Calculations on TaMgLaSrO<sub>6</sub> (001) [Pc] with DFT-r2SCAN (remark: may be polar) yield a surface energy of 1.51 J/m2.
With DFT-r2SCAN, we obtain for In<sub>4</sub>ZrMg<sub>2</sub> [I4/mmm] a width of the hyperbolic range of photon energy of 0.00 eV, a chroma C* of 1, a lightness L* of 83, a redness a* of 1, a yellowness b* of 0.0 and a least plasma energy over polarisations of 4.97 eV.
Calculations on thallium(III) arsenate (TlAsO<sub>4</sub>) [I4<sub>1</sub>/a] with r2SCAN+rVV10 yield a volume of 11.6 Å³/atom.
Calculations on BaSb<sub>3</sub> [C2/m] with DFT-r2SCAN yield a volume of 35.8 Å³/atom.
Calculations on ilmenite-type lithium niobate [R-3] (wavelength: 589) with HSE06 with independent particles, at long wavelengths yield a long-wave refractive index by independent particles on HSE06's bands of 2.03 and a long-wave birefringence by independent particles on HSE06's bands of 0.219. Experimentally, LiNbO3 (R3c) has a refractive index of 2.286 (single crystal, n0) and a size of the birefringence of 0.09 (single crystal, at 589 nm).
With DFT-HSE06, we obtain for In5P3Te3 [Pmm2] (remark: k-mesh untested) a lattice thermal conductivity along a at 300 K by the Boltzmann equation in HSE06 of 6.92 W/(m K), a lattice thermal conductivity along b at 300 K by the Boltzmann equation in HSE06 of 2.23 W/(m K), a lattice thermal conductivity along c at 300 K by the Boltzmann equation in HSE06 of 3.11 W/(m K), a mean lattice thermal conductivity with one isotope of each element at 300 K by the Boltzmann equation in HSE06 of 4.15 W/(m K) and a lattice thermal conductivity in its best direction at 300 K by the Boltzmann equation in HSE06 of 6.92 W/(m K).
With DFT-r2SCAN, we obtain for Sn<sub>3</sub>Sr<sub>5</sub> [I4/mcm] (remark: only rough, in a semimetal) a ratio of the second-greatest to the greatest of the three principal plasma energies of 1.
With DFT-r2SCAN, we obtain for CuNb<sub>3</sub> [P4/nmm] a density of 8.58 g/cm³, an energy above competing phases of 33 meV/atom, a cohesive energy of 5.77 eV/atom and a states at Fermi level of 0.83 per eV per atom.
With DFT-HSE06, we obtain for calcium metasilicate (CaSiO<sub>3</sub>) [I4<sub>1</sub>/a] a magnetic moment of 0.00 μB/atom.
With DFT-r2SCAN, we obtain for Sn<sub>6</sub>CuY<sub>2</sub> [Cmmm] a shear modulus of 39 GPa and a Young's modulus of 97 GPa.
Calculations on Li4Ba3Bi4 [Immm] with Meep, on r2SCAN yield a wire-grid extinction ratio at 365 nm of 37.2 dB and a wire-grid transmittance at 365 nm of 64 %.
With r2SCAN+rVV10, we obtain for SnBeTl<sub>2</sub>Te<sub>4</sub> [I-42m] a bulk modulus of 29 GPa.
With G0W0 with spin-orbit coupling, we obtain for Nb<sub>2</sub>Mg<sub>4</sub>O<sub>9</sub> [P-3c1] a calculated band gap of 6.20 eV.
With DFT-r2SCAN, we obtain for Li4GeO4 [Cmcm] a lattice thermal conductivity along a at 300 K by the Boltzmann equation in r2SCAN of 9.96 W/(m K), a lattice thermal conductivity along b at 300 K by the Boltzmann equation in r2SCAN of 8.91 W/(m K), a lattice thermal conductivity along c at 300 K by the Boltzmann equation in r2SCAN of 12.39 W/(m K), a free path beyond which half of the heat is carried at 300 K by the Boltzmann equation in r2SCAN of 33.7 nm, a mean lattice thermal conductivity with one isotope of each element at 300 K by the Boltzmann equation in r2SCAN of 10.61 W/(m K) and a share of the heat-carrying phonons' scattering that is by four-phonon collisions at 300 K by the Boltzmann equation in r2SCAN of 5.4 %.
Calculations on ZnSr<sub>2</sub>N<sub>2</sub> [I4/mmm] with DFT-HSE06 yield a calculated band gap of 1.67 eV.
Calculations on Zn3Te2Se [Imm2] (temperature: 300) with Boltzmann equation in r2SCAN yield a mean lattice thermal conductivity in r2SCAN at 300 K of 11.5 W/(m K), a lattice thermal conductivity in its worst direction at 300 K by the Boltzmann equation in r2SCAN of 11.17 W/(m K), a ratio of the best direction's lattice thermal conductivity to the worst's at 300 K by the Boltzmann equation in r2SCAN of 1.07, a mean width of the phonons, as a share of their frequency, at 300 K by the Boltzmann equation in r2SCAN of 0.93 % and a share of the lattice thermal conductivity that is tunnelling between modes at 300 K by the Boltzmann equation in r2SCAN of 0.82 %.